Calculated properties

When LiLuTe₂ (R3̄m) is calculated with DFT-PBEsol, the hole mass (harmonic mean over directions) is 0.329 m_e, the shear modulus (Hill average) is 23.98 GPa, the Young's modulus (Hill average) is 59.20 GPa, the elastic constant C11 is 78.75 GPa and the elastic constant C12 is 20.34 GPa.
When Al₂In₂N₅Sc (Cm) is calculated with optB86b-vdW (remark: doubtful), the hole mass (harmonic mean over directions) is 1.463 m_e.